Relaxed structures from a DFT study of these cases:
- Sb on Si's site with added H near the interface of nitrided SiO2 on the polar faces of 4H-SiC
- Sb on Si's site near the interface of nitrided SiO2 on the polar faces of 4H-SiC

They can include metastable forms and reference structures, such as a clean host or a free molecule. Learned potentials proposed many of the starting structures, and made any amorphous part.

A periodic cell (C83H4N13O62SbSi121), relaxed in HSE06:
284
Lattice="11.0972 0 0 -0.4268 11.089 0 -0.4669 -0.38 26.8402" pbc="T T T"
C 7.994 0.712 0.564
C 2.036 2.071 0.732
C 6.339 6.524 0.748
C 3.291 7.294 0.683
C 0.207 7.947 0.672
C 10.137 2.947 0.822
C 1.22 5.064 0.886
N 8.377 8.794 0.907
N 5.409 9.576 0.89
N 10.549 10.978 0.922
N 5.011 1.386 0.951
N 7.1 3.616 0.996
N 4.199 4.291 0.997
N 9.25 5.828 1.026
N 2.454 10.258 0.964
Si 9.735 1.143 1.327
Si 5.028 7.86 1.288
Si 1.995 8.555 1.329
Si 10.051 9.293 1.304
Si 7.108 10.017 1.27
Si 1.582 0.334 1.374
Si 6.687 1.911 1.368
Si 3.764 2.597 1.383
Si 0.771 3.339 1.444
Si 8.78 4.143 1.449
Si 5.847 4.787 1.449
Si 2.951 5.524 1.438
Si 8.048 7.082 1.41
Si 4.143 10.767 1.38
Si -0.158 6.255 1.471
C 9.688 1.144 3.231
C 4.995 7.78 3.206
C 1.994 8.503 3.234
C 10.13 9.245 3.221
C 7.133 10.039 3.198
C 1.581 0.389 3.265
C 6.714 1.867 3.259
C 3.716 2.601 3.278
C 0.749 3.342 3.312
C 8.835 4.096 3.316
C 5.859 4.839 3.317
C 2.886 5.573 3.307
C -0.117 6.295 3.325
C 7.98 7.064 3.287
C 4.145 10.743 3.266
Si 6.282 0.151 3.885
Si 3.289 0.879 3.903
Si 0.303 1.614 3.899
Si 8.41 2.363 3.901
Si 5.429 3.1 3.908
Si 2.456 3.839 3.925
Si 10.55 4.571 3.933
Si 7.561 5.336 3.933
Si 4.585 6.072 3.916
Si 1.592 6.793 3.912
Si 9.693 7.543 3.909
Si 6.701 8.306 3.863
Si 3.713 9.013 3.865
Si 0.726 9.749 3.878
Si 8.842 10.497 3.852
C 6.283 0.151 5.784
C 3.291 0.884 5.799
C 0.301 1.619 5.795
C 8.412 2.365 5.795
C 5.432 3.105 5.797
C 2.446 3.844 5.81
C 10.549 4.579 5.814
C 7.561 5.332 5.815
C 4.579 6.071 5.806
C 1.588 6.797 5.803
C 9.692 7.541 5.797
C 6.699 8.291 5.771
C 3.715 9.014 5.772
C 0.731 9.751 5.781
C 8.84 10.494 5.761
Si 1.584 0.387 6.41
Si 9.687 1.129 6.4
Si 6.706 1.874 6.419
Si 3.728 2.612 6.415
Si 0.733 3.35 6.418
Si 8.838 4.093 6.422
Si 5.855 4.833 6.427
Si 2.872 5.57 6.427
Si -0.123 6.31 6.421
Si 7.982 7.058 6.418
Si 4.998 7.794 6.413
Si 2.011 8.519 6.408
Si 10.118 9.264 6.399
Si 7.132 10.008 6.401
Si 4.151 10.741 6.402
C 1.586 0.39 8.318
C 9.681 1.132 8.285
C 6.7 1.883 8.31
C 3.73 2.62 8.296
C 0.729 3.356 8.301
C 8.838 4.097 8.302
C 5.855 4.832 8.315
C 2.869 5.566 8.314
C -0.126 6.313 8.306
C 7.984 7.053 8.31
C 4.997 7.789 8.303
C 2.01 8.517 8.298
C 10.116 9.264 8.287
C 7.13 10.006 8.293
C 4.155 10.745 8.296
Si -0.145 -0.103 8.894
Si 7.971 0.643 8.925
Si 4.993 1.388 8.942
Si 2.027 2.137 8.894
Si 10.108 2.861 8.914
Si 1.156 5.089 8.939
Si 9.269 5.817 8.945
Si 6.275 6.559 8.943
Si 3.294 7.287 8.942
Si 0.295 8.035 8.936
Si 8.41 8.778 8.93
Si 5.427 9.505 8.936
Si 2.456 10.233 8.9
Si 7.14 3.609 8.951
Si 4.154 4.34 8.951
C 10.844 -0.128 10.784
C 7.944 0.647 10.811
C 4.974 1.398 10.845
C 2.058 2.244 10.773
C 10.107 2.855 10.791
C 7.155 3.619 10.849
C 4.17 4.353 10.849
C 1.151 5.1 10.829
C 9.274 5.819 10.842
C 6.276 6.559 10.834
C 3.292 7.269 10.834
C 0.287 8.045 10.835
C 8.401 8.777 10.821
C 5.43 9.49 10.835
C 2.537 10.151 10.79
Si 9.63 1.154 11.427
Si 0.704 3.377 11.395
Si 7.982 7.054 11.44
Si 7.119 10.005 11.449
Si 6.69 1.901 11.45
Si 3.735 2.672 11.52
Si 8.876 4.099 11.502
Si 5.875 4.845 11.485
Si 2.867 5.555 11.481
Si -0.126 6.316 11.5
Si 4.989 7.761 11.492
Si 2.006 8.468 11.462
Si 10.085 9.248 11.477
Si 4.194 10.742 11.46
Sb 1.592 0.392 11.553
C 0.717 3.265 13.202
C 9.666 1.131 13.284
C 6.691 1.914 13.314
C 7.993 7.077 13.292
C 1.986 8.529 13.317
C 7.092 10.014 13.327
C 4.135 10.758 13.339
C 3.675 2.67 13.438
C 8.927 4.102 13.441
C 5.897 4.851 13.383
C 2.855 5.556 13.351
C -0.109 6.328 13.401
C 4.966 7.747 13.407
C 10.109 9.321 13.378
C 1.595 0.379 13.662
Si 6.262 0.187 13.944
Si 8.414 2.382 13.943
Si 7.632 5.364 13.946
Si 3.686 9.021 13.92
Si 8.775 10.531 13.943
Si 0.229 1.648 13.997
Si 5.435 3.154 14.016
Si 4.548 5.986 14.047
Si 1.619 6.792 14.028
Si 9.672 7.592 13.966
Si 6.692 8.276 13.967
Si 3.358 0.932 14.068
Si 2.244 3.916 14.065
Si -0.332 4.553 14.071
Si 0.714 9.683 14.123
H 6.7 8.291 15.444
H 0.092 1.694 15.463
O 3.479 9.04 15.525
O 8.412 2.174 15.57
C 0.994 4.351 15.573
O 7.777 5.55 15.555
O 8.549 10.725 15.571
N 6.313 0.42 15.679
O 3.665 0.992 15.672
O 4.529 5.645 15.673
N 1.76 6.852 15.735
N 9.472 7.773 15.66
N 5.412 3.111 15.769
N 0.742 9.389 15.832
H 0.718 3.404 16.044
Si 7.935 0.74 16.194
Si 5.094 1.479 16.314
Si 2.166 8.417 16.285
Si 8.879 6.354 16.453
Si 4.992 4.492 16.745
O 10.131 5.383 16.7
Si -0.522 8.586 16.723
Si 0.705 5.829 16.868
O 0.18 7.392 17.532
O 6.068 5.184 17.737
O 8.088 6.896 17.729
O 7.912 0.824 17.769
O 3.902 3.888 17.825
O 2.704 8.431 17.784
O 4.932 1.509 17.922
O 9.936 9.467 17.917
O 1.152 5.434 18.484
Si 6.809 6.369 18.543
Si 3.961 2.544 18.741
O 5.835 7.638 18.766
O 0.192 0.599 18.87
O 2.487 1.907 18.895
Si 7.609 0.287 19.256
Si 2.428 8.799 19.311
O 5.952 10.316 19.299
Si 10.014 10.347 19.251
O 1.968 10.35 19.319
Si 1.671 0.689 19.535
O 8.515 10.619 19.704
Si 0.672 6.251 19.83
Si 5.445 8.836 19.778
O 7.428 5.79 19.909
O 1.378 7.739 19.933
O 10.128 6.117 20.008
O 7.458 1.62 20.148
O 3.861 8.789 20.058
O 4.554 2.727 20.225
O -0.398 9.783 20.643
Si 8.809 5.462 20.686
O 8.904 3.832 20.801
O 1.435 0.844 21.145
O 6.167 8.495 21.172
Si 7.914 2.656 21.31
O 1.165 5.647 21.298
Si 5.112 2.558 21.725
O 6.53 3.331 21.832
Si 0.219 10.691 21.852
O 5.438 1.028 22.173
O 8.591 6.057 22.173
O 7.659 10.405 22.173
O 8.633 1.836 22.514
Si 6.645 9.206 22.518
O 10.555 0.108 22.803
O 4.008 3.072 22.766
O 1.271 9.936 22.826
Si 1.294 5.768 22.895
Si 8.99 0.339 23.018
O 5.404 9.817 23.346
O 1.859 4.364 23.445
Si 7.762 6.561 23.442
O 2.335 6.902 23.41
O 7.394 8.117 23.395
Si 5.311 0.23 23.574
O 6.415 5.687 23.666
O -0.069 6.092 23.711
O 3.758 0.185 23.93
Si 3.185 3.664 24.004
Si 2.048 10.349 24.186
O 8.627 0.028 24.584
O 4.575 7.304 24.651
O 6.151 0.906 24.806
O 4.197 4.683 24.752
Si 5.298 5.86 24.808
O 8.665 6.494 24.764
Si 2.977 7.493 24.761
O 2.538 9.02 24.937
O 2.628 2.568 25.062
Si 10.158 6.041 25.068
O 1.537 0.138 25.161
O -0.05 2.15 25.236
O 8.286 2.382 25.376
Si 7.613 0.885 25.525
O 10.02 4.472 25.492
Si 1.436 1.664 25.69
Si 9.751 2.919 25.841
O 2.552 6.691 26.123
O -0.294 7.142 26.119
O 6.099 5.879 26.209
H 0.795 4.685 26.637

A periodic cell (C83H3N13O62SbSi121, charge +1), relaxed in r2SCAN:
283
Lattice="11.0972 0 0 -0.4268 11.089 0 -0.4669 -0.38 26.8402" pbc="T T T"
C 7.987 0.704 0.542
C 2.026 2.061 0.716
C 3.285 7.289 0.691
C 0.208 7.949 0.684
C 10.13 2.941 0.797
C 6.342 6.516 0.753
N 5.005 1.38 0.925
C 1.216 5.058 0.866
N 8.376 8.787 0.888
N 5.406 9.568 0.867
N 2.449 10.252 0.944
N 10.543 10.972 0.901
N 7.095 3.61 0.974
N 4.194 4.285 0.976
N 9.251 5.824 1.007
Si 7.105 10.01 1.246
Si 9.729 1.138 1.304
Si 6.682 1.905 1.345
Si 5.028 7.853 1.271
Si 1.993 8.552 1.327
Si 10.047 9.29 1.292
Si 1.576 0.327 1.357
Si 3.757 2.59 1.359
Si 0.764 3.333 1.425
Si 8.778 4.137 1.427
Si 5.843 4.779 1.434
Si 2.945 5.515 1.423
Si 8.05 7.076 1.399
Si 4.139 10.76 1.355
Si -0.158 6.249 1.461
C 9.685 1.137 3.216
C 6.71 1.859 3.241
C 4.994 7.772 3.194
C 1.991 8.498 3.23
C 10.126 9.24 3.213
C 7.131 10.03 3.181
C 4.142 10.736 3.247
C 1.577 0.382 3.252
C 3.711 2.593 3.261
C 0.745 3.335 3.298
C 8.832 4.089 3.3
C 5.857 4.829 3.305
C 2.882 5.563 3.295
C -0.119 6.286 3.316
C 7.982 7.056 3.278
Si 6.701 8.298 3.848
Si 8.838 10.491 3.839
Si 6.279 0.142 3.866
Si 3.286 0.871 3.887
Si 0.3 1.607 3.885
Si 8.407 2.356 3.885
Si 5.424 3.09 3.894
Si 2.452 3.83 3.912
Si 10.547 4.562 3.921
Si 7.559 5.327 3.919
Si 4.582 6.063 3.901
Si 1.591 6.785 3.901
Si 9.693 7.536 3.9
Si 3.712 9.006 3.851
Si 0.723 9.744 3.869
C 6.28 0.14 5.77
C 3.289 0.875 5.79
C 0.3 1.612 5.789
C 8.41 2.355 5.785
C 5.426 3.094 5.789
C 2.443 3.834 5.804
C 10.548 4.569 5.808
C 7.562 5.32 5.808
C 4.576 6.061 5.797
C 1.587 6.787 5.796
C 9.693 7.532 5.792
C 6.699 8.281 5.76
C 3.715 9.005 5.761
C 0.729 9.745 5.776
C 8.838 10.488 5.754
Si 1.584 0.38 6.405
Si 9.686 1.122 6.393
Si 6.703 1.863 6.403
Si 3.723 2.601 6.409
Si 0.732 3.34 6.411
Si 8.838 4.08 6.414
Si 5.853 4.823 6.412
Si 2.869 5.56 6.418
Si -0.123 6.3 6.413
Si 7.981 7.049 6.405
Si 4.998 7.785 6.399
Si 2.01 8.512 6.394
Si 10.116 9.258 6.389
Si 7.131 9.998 6.387
Si 4.149 10.731 6.388
C 1.588 0.384 8.323
C 9.684 1.126 8.288
C 6.698 1.869 8.297
C 3.724 2.607 8.304
C 0.73 3.347 8.305
C 8.84 4.081 8.306
C 5.854 4.822 8.306
C 2.867 5.556 8.315
C -0.124 6.303 8.308
C 7.983 7.044 8.303
C 4.998 7.779 8.294
C 2.009 8.508 8.287
C 10.115 9.257 8.282
C 7.13 9.994 8.284
C 4.153 10.731 8.286
Si -0.142 -0.112 8.891
Si 7.97 0.631 8.913
Si 4.994 1.368 8.926
Si 2.018 2.129 8.908
Si 10.12 2.849 8.924
Si 7.135 3.593 8.931
Si 4.155 4.33 8.94
Si 1.155 5.075 8.939
Si 9.265 5.808 8.93
Si 6.275 6.548 8.93
Si 3.294 7.284 8.926
Si 0.298 8.032 8.922
Si 8.41 8.769 8.921
Si 5.427 9.495 8.924
Si 2.458 10.217 8.899
C 10.847 -0.138 10.783
C 7.945 0.633 10.798
C 4.98 1.367 10.833
C 2.046 2.247 10.813
C 10.129 2.847 10.824
C 7.144 3.597 10.834
C 9.268 5.809 10.835
C 6.277 6.546 10.83
C 3.298 7.269 10.823
C 0.29 8.046 10.828
C 8.402 8.765 10.822
C 5.433 9.478 10.83
C 2.542 10.123 10.786
C 4.173 4.341 10.851
C 1.153 5.095 10.852
Si 9.633 1.132 11.436
Si 6.692 1.874 11.44
Si 7.979 7.047 11.435
Si 7.118 9.995 11.444
Si 3.756 2.637 11.478
Si 0.712 3.385 11.472
Si 8.858 4.078 11.453
Si 5.882 4.833 11.475
Si 2.881 5.571 11.452
Si -0.132 6.33 11.46
Si 4.995 7.755 11.478
Si 2.006 8.452 11.471
Si 10.084 9.246 11.47
Si 4.188 10.713 11.461
Sb 1.589 0.375 11.582
C 9.644 1.091 13.268
C 6.691 1.886 13.309
C 0.71 3.204 13.344
C 2.887 5.578 13.337
C 7.987 7.063 13.303
C 7.081 9.99 13.329
C 3.725 2.611 13.4
C 8.886 4.065 13.389
C 5.911 4.838 13.391
C -0.138 6.346 13.371
C 4.972 7.735 13.403
C 1.977 8.464 13.36
C 10.107 9.316 13.382
C 4.129 10.72 13.36
C 1.603 0.34 13.673
Si 2.435 3.879 13.845
Si 8.421 2.328 13.93
Si 10.619 4.603 13.869
Si 7.641 5.35 13.946
Si 3.683 8.98 13.934
Si 8.756 10.522 13.937
Si 6.256 0.161 13.958
Si 5.471 3.133 14.015
Si 4.583 5.993 14.041
Si 9.652 7.614 13.96
Si 6.686 8.267 13.973
Si 3.346 0.882 14.082
Si 1.575 6.721 14.08
Si 0.721 9.667 14.12
Si 0.164 1.484 14.281
C 0.935 3.975 14.882
H 6.695 8.259 15.453
O 8.393 2.171 15.564
H 0.714 3.223 15.645
O 7.927 5.473 15.555
O 3.486 8.927 15.554
O 8.52 10.691 15.573
N 6.309 0.41 15.697
O 3.667 0.993 15.685
O 4.532 5.67 15.672
N 9.502 7.778 15.672
N 5.413 3.118 15.766
N 0.75 9.377 15.845
N 1.635 6.768 15.854
Si 7.938 0.735 16.206
Si 5.099 1.481 16.33
Si 2.149 8.398 16.316
Si 8.971 6.334 16.452
Si 5.012 4.51 16.741
O 10.335 5.435 16.695
Si -0.62 8.764 16.724
Si 0.605 6.227 17.181
O 6.112 5.208 17.708
O 0.026 7.654 17.727
O 7.925 0.858 17.78
O 3.913 3.93 17.822
O 8.212 6.802 17.766
O 2.623 8.351 17.833
O 9.775 9.688 17.841
O 4.956 1.544 17.94
Si 6.864 6.373 18.542
O 1.153 5.629 18.604
O 5.938 7.692 18.701
Si 4.001 2.597 18.765
O 0.26 0.667 18.853
O 2.53 1.964 18.94
Si 10.007 10.473 19.237
Si 7.616 0.382 19.289
O 2.042 10.393 19.299
O 6.007 10.353 19.327
Si 2.463 8.834 19.359
Si 1.724 0.725 19.552
O 8.987 -0.27 19.796
Si 5.522 8.852 19.759
O 7.429 5.814 19.938
Si 0.677 6.356 20.027
O 3.933 8.793 20.017
O 7.412 1.735 20.141
O 10.137 6.206 20.108
O 1.423 7.818 20.086
O 4.609 2.832 20.231
O -0.376 9.806 20.569
Si 8.8 5.518 20.755
O 8.921 3.892 20.861
O 6.23 8.458 21.148
O 1.468 0.834 21.161
Si 7.914 2.711 21.347
O 1.189 5.638 21.391
Si 5.121 2.624 21.75
Si 0.223 10.672 21.832
O 6.543 3.389 21.905
O 5.429 1.077 22.15
O 8.57 6.139 22.218
O 7.607 10.426 22.169
O 8.644 1.842 22.505
Si 6.611 9.21 22.512
O 10.539 0.075 22.762
O 3.981 3.124 22.763
O 1.259 9.895 22.808
Si 8.98 0.336 23.003
Si 1.293 5.779 22.996
O 5.312 9.813 23.252
O 2.351 6.918 23.439
Si 5.277 0.241 23.53
Si 7.726 6.608 23.493
O 7.336 8.162 23.458
O 1.826 4.372 23.559
O 6.392 5.704 23.663
O -0.099 6.133 23.727
O 3.717 0.224 23.873
Si 3.181 3.664 24.047
Si 2.036 10.353 24.162
O 8.636 0.019 24.573
O 4.589 7.317 24.707
O 6.142 0.872 24.77
O 4.196 4.682 24.791
Si 5.296 5.86 24.83
O 8.632 6.526 24.809
Si 2.99 7.52 24.788
O 2.571 9.054 24.938
O 1.506 0.127 25.131
O 2.649 2.533 25.076
Si 10.126 6.052 25.088
O -0.055 2.156 25.207
O 8.267 2.375 25.35
Si 7.603 0.871 25.504
O 9.991 4.471 25.462
Si 1.422 1.651 25.678
Si 9.735 2.913 25.816
O 2.518 6.697 26.118
O -0.291 7.147 26.117
O 6.138 5.857 26.207
H 0.793 4.682 26.616

A periodic cell (C83H3N13O62SbSi121, charge -1), relaxed in r2SCAN:
283
Lattice="11.0972 0 0 -0.4268 11.089 0 -0.4669 -0.38 26.8402" pbc="T T T"
C 7.991 0.715 0.547
C 2.032 2.07 0.716
C 6.343 6.522 0.739
C 3.289 7.292 0.674
C 0.21 7.953 0.666
C 10.136 2.95 0.799
N 5.009 1.388 0.924
C 1.221 5.065 0.864
N 8.378 8.795 0.882
N 5.41 9.576 0.863
N 2.454 10.26 0.941
N 10.548 10.98 0.898
N 7.099 3.617 0.971
N 4.198 4.293 0.971
N 9.252 5.83 1
Si 9.734 1.146 1.31
Si 5.029 7.859 1.267
Si 1.998 8.557 1.316
Si 10.05 9.296 1.289
Si 7.108 10.018 1.251
Si 1.581 0.335 1.36
Si 6.685 1.913 1.352
Si 3.761 2.598 1.363
Si 0.769 3.341 1.429
Si 8.781 4.144 1.431
Si 5.846 4.787 1.432
Si 2.949 5.523 1.423
Si 8.051 7.082 1.395
Si 4.143 10.768 1.359
Si -0.155 6.256 1.455
C 1.581 0.389 3.249
C 9.688 1.145 3.215
C 6.714 1.868 3.241
C 4.997 7.78 3.188
C 1.996 8.504 3.219
C 10.13 9.246 3.206
C 7.134 10.038 3.18
C 4.146 10.744 3.246
C 3.716 2.601 3.26
C 0.749 3.343 3.296
C 8.835 4.097 3.298
C 5.86 4.838 3.3
C 2.887 5.571 3.291
C -0.116 6.295 3.308
C 7.984 7.064 3.271
Si 8.842 10.497 3.844
Si 6.283 0.151 3.874
Si 3.29 0.879 3.892
Si 0.304 1.615 3.89
Si 8.411 2.364 3.892
Si 5.429 3.1 3.9
Si 2.456 3.838 3.917
Si 10.55 4.571 3.924
Si 7.561 5.336 3.923
Si 4.586 6.071 3.905
Si 1.594 6.792 3.903
Si 9.695 7.544 3.901
Si 6.703 8.305 3.853
Si 3.715 9.014 3.855
Si 0.727 9.749 3.87
C 6.285 0.15 5.771
C 3.293 0.884 5.787
C 0.303 1.619 5.784
C 8.414 2.364 5.784
C 5.432 3.104 5.787
C 2.447 3.843 5.8
C 10.551 4.579 5.803
C 7.563 5.331 5.805
C 4.581 6.07 5.795
C 1.59 6.795 5.791
C 9.694 7.542 5.788
C 6.701 8.29 5.761
C 3.717 9.013 5.761
C 0.732 9.75 5.77
C 8.842 10.494 5.751
Si 1.585 0.386 6.41
Si 9.69 1.128 6.401
Si 6.708 1.873 6.417
Si 3.729 2.611 6.415
Si 0.735 3.349 6.418
Si 8.84 4.092 6.422
Si 5.857 4.833 6.426
Si 2.874 5.569 6.426
Si -0.121 6.309 6.421
Si 7.984 7.057 6.418
Si 5 7.793 6.412
Si 2.012 8.518 6.406
Si 10.12 9.265 6.401
Si 7.134 10.007 6.399
Si 4.154 10.742 6.399
C 1.589 0.388 8.309
C 9.685 1.13 8.281
C 6.703 1.882 8.303
C 3.731 2.618 8.292
C 0.732 3.354 8.296
C 8.84 4.096 8.298
C 5.856 4.831 8.311
C 2.872 5.565 8.308
C -0.125 6.313 8.301
C 7.986 7.053 8.307
C 4.999 7.788 8.299
C 2.01 8.514 8.289
C 10.119 9.265 8.286
C 7.133 10.003 8.288
C 4.159 10.745 8.286
Si -0.138 -0.101 8.908
Si 7.973 0.642 8.93
Si 4.995 1.386 8.945
Si 2.028 2.131 8.903
Si 10.111 2.858 8.922
Si 1.159 5.089 8.942
Si 6.277 6.558 8.947
Si 3.295 7.287 8.948
Si 0.298 8.035 8.943
Si 8.414 8.779 8.937
Si 5.429 9.506 8.94
Si 2.462 10.228 8.906
Si 7.143 3.607 8.954
Si 4.154 4.338 8.957
Si 9.272 5.815 8.951
C 10.851 -0.127 10.794
C 7.947 0.646 10.807
C 4.978 1.394 10.844
C 2.059 2.239 10.774
C 10.109 2.854 10.792
C 7.155 3.615 10.85
C 1.154 5.104 10.821
C 9.277 5.817 10.846
C 6.28 6.557 10.837
C 3.296 7.265 10.839
C 0.291 8.044 10.84
C 8.407 8.776 10.828
C 5.437 9.489 10.837
C 2.549 10.14 10.77
C 4.172 4.349 10.853
Si 0.71 3.374 11.409
Si 9.64 1.154 11.457
Si 6.693 1.894 11.458
Si 3.731 2.663 11.527
Si 8.88 4.092 11.509
Si 5.877 4.841 11.493
Si 2.865 5.552 11.491
Si -0.12 6.313 11.51
Si 7.987 7.054 11.452
Si 4.992 7.761 11.497
Si 2.012 8.477 11.468
Si 10.094 9.254 11.492
Si 7.125 10.008 11.459
Si 4.188 10.737 11.463
Sb 1.594 0.396 11.612
C 0.727 3.277 13.19
C 9.658 1.13 13.292
C 6.69 1.91 13.321
C 7.997 7.073 13.307
C 1.988 8.534 13.329
C 7.095 10.011 13.338
C 4.133 10.757 13.347
C 3.679 2.662 13.445
C 8.922 4.095 13.444
C 5.898 4.85 13.392
C 2.857 5.556 13.363
C -0.108 6.324 13.412
C 4.97 7.748 13.413
C 10.113 9.321 13.396
C 1.582 0.397 13.713
Si 3.689 9.024 13.928
Si 6.26 0.182 13.951
Si 8.427 2.369 13.954
Si 5.434 3.147 14.017
Si 7.637 5.355 13.958
Si 1.62 6.793 14.036
Si 9.68 7.591 13.977
Si 6.695 8.277 13.977
Si 8.784 10.548 13.953
Si 3.341 0.928 14.085
Si 2.229 3.905 14.076
Si -0.323 4.522 14.073
Si 4.548 5.988 14.05
Si 0.718 9.705 14.145
Si 0.215 1.684 14.224
H 6.7 8.285 15.456
O 3.496 9.037 15.54
O 8.377 2.182 15.589
C 0.987 4.355 15.606
O 7.783 5.538 15.573
O 8.542 10.709 15.59
N 6.311 0.407 15.695
O 3.667 0.986 15.693
O 4.541 5.664 15.685
N 1.762 6.854 15.749
N 9.49 7.756 15.678
N 5.412 3.11 15.777
N 0.754 9.388 15.861
H 0.704 3.398 16.051
Si 7.938 0.736 16.202
Si 5.097 1.473 16.322
Si 2.18 8.416 16.298
Si 8.882 6.346 16.474
Si 4.988 4.493 16.742
Si -0.514 8.584 16.741
O 10.123 5.38 16.786
Si 0.709 5.821 16.884
O 0.189 7.398 17.571
O 8.069 6.916 17.734
O 7.916 0.821 17.784
O 3.887 3.896 17.823
O 6.062 5.174 17.755
O 2.73 8.405 17.802
O 4.938 1.513 17.937
O 9.915 9.463 17.929
O 1.175 5.434 18.505
Si 6.794 6.376 18.543
Si 3.956 2.553 18.736
O 5.806 7.639 18.77
O 0.172 0.606 18.897
O 2.481 1.916 18.908
Si 7.602 0.292 19.266
Si 2.429 8.802 19.316
O 5.939 10.324 19.32
Si 9.999 10.344 19.259
O 1.958 10.352 19.293
Si 1.664 0.691 19.531
O 8.503 10.62 19.735
Si 0.672 6.265 19.826
Si 5.435 8.839 19.786
O 7.414 5.806 19.919
O 10.124 6.139 20.007
O 1.381 7.752 19.962
O 3.853 8.81 20.091
O 7.449 1.63 20.158
O 4.556 2.753 20.222
O -0.406 9.764 20.647
Si 8.804 5.481 20.682
O 8.902 3.849 20.809
O 1.449 0.824 21.154
O 6.176 8.481 21.173
Si 7.915 2.668 21.316
O 1.16 5.639 21.294
Si 5.11 2.565 21.719
O 6.53 3.337 21.853
Si 0.22 10.671 21.85
O 5.431 1.026 22.153
O 8.594 6.082 22.172
O 7.636 10.418 22.18
O 8.646 1.844 22.516
Si 6.632 9.207 22.52
O 10.555 0.093 22.804
O 4 3.07 22.764
O 1.267 9.906 22.827
Si 1.291 5.775 22.887
Si 8.991 0.342 23.016
O 5.376 9.811 23.336
Si 7.756 6.571 23.44
O 2.344 6.907 23.394
O 7.384 8.13 23.415
O 1.847 4.372 23.461
Si 5.298 0.232 23.556
O 6.407 5.689 23.643
O -0.076 6.113 23.693
O 3.742 0.199 23.915
Si 3.178 3.664 24.004
Si 2.045 10.343 24.18
O 8.631 0.028 24.586
O 4.582 7.306 24.658
O 6.145 0.91 24.785
O 4.197 4.68 24.751
Si 5.301 5.856 24.799
O 8.653 6.489 24.767
Si 2.98 7.492 24.752
O 2.555 9.024 24.939
O 2.626 2.559 25.056
Si 10.155 6.045 25.054
O 1.525 0.127 25.151
O -0.06 2.138 25.211
O 8.274 2.392 25.355
Si 7.606 0.889 25.514
O 10.026 4.469 25.46
Si 1.426 1.656 25.678
Si 9.746 2.918 25.82
O 2.535 6.673 26.099
O -0.287 7.151 26.093
O 6.125 5.865 26.188
H 0.802 4.687 26.615
